Simulation summary

Q: What does r²SCAN+rVV10//rev-vdW-DF2 give for the surface reaction SiC(a) → C(a) + Si(a) on the Mo(321) facet (remark: the same calculation in rev-vdW-DF2 missed its lab check)?
A: The energy barrier for the surface reaction from the adsorbed initial state is 0.76 eV.

Task: estimate the rev-vdW-DF2 result for CH4* → CH3* + H* on Ru(0001) already carrying 13.8 × 10¹⁴ CH/cm² (A = 1.02 nm²) (remark: this method missed its lab check on clean surfaces' barriers).
Answer: energy barrier for the surface reaction from the adsorbed initial state 1.81 eV, ETS − E(separately adsorbed products) 0.24 eV, transition-state energy referenced to the vapor-phase reactant 1.67 eV and transition-state destabilization relative to the clean surface, both energies referenced to the gas (positive = less stable) 1.15 eV